{"formula": "CsGdHgSe3", "sg": "Cmcm", "xc": "DFT-PBE", "spin magnetic moment μS on the gadolinium atom [Bohr magnetons]": 6.89}
{"formula": "GdSi", "sg": "Pnma, orthorhombic", "xc": "rVV10", "spin magnetic moment μS on the gadolinium atom [Bohr magnetons]": 7.04}
{"formula": "GdAs", "sg": "Fm3̄m, cubic", "xc": "HSEsol", "spin magnetic moment μS on the gadolinium atom [Bohr magnetons]": 7.04}
{"formula": "Ba₃Gd₂P₄S₁₆", "sg": "Pbcn, orthorhombic", "xc": "DFT-PBEsol", "spin magnetic moment μS on the gadolinium atom [Bohr magnetons]": 6.89}
{"formula": "cubic Laves phase GdIr₂", "xc": "revPBE", "spin magnetic moment μS on the gadolinium atom [Bohr magnetons]": 6.99}
{"formula": "hcp Gd", "xc": "vdW-DF2", "spin magnetic moment μS on the gadolinium atom [Bohr magnetons]": 7.18, "measured": "ordered moment 6.44 μB (single crystal, for Gd, local 4f moment by spin density integration, below saturation at unstated measurement temperature, excludes conduction electron polarization, polarized neutron diffraction)"}
{"formula": "GdAg₂", "sg": "I4/mmm, tetragonal", "xc": "B3LYP", "spin magnetic moment μS on the gadolinium atom [Bohr magnetons]": 7.13}
{"formula": "perovskite GdScO₃", "xc": "DFT-PBEsol", "spin magnetic moment μS on the gadolinium atom [Bohr magnetons]": 6.77}
{"formula": "C14 GdRu₂", "xc": "DFT (LDA)", "spin magnetic moment μS on the gadolinium atom [Bohr magnetons]": 6.95, "spin magnetic moment μS on the ruthenium atom [Bohr magnetons]": 0.10}
{"formula": "CsGdZnTe₃", "sg": "Cmcm, orthorhombic", "xc": "PBE0", "spin magnetic moment μS on the gadolinium atom [Bohr magnetons]": 7.04}
{"formula": "GdPd", "sg": "Cmcm", "xc": "rVV10", "spin magnetic moment μS on the gadolinium atom [Bohr magnetons]": 6.96}
{"formula": "GdPdBi", "sg": "F4̄3m, cubic", "xc": "HSEsol", "spin magnetic moment μS on the gadolinium atom [Bohr magnetons]": 7.06}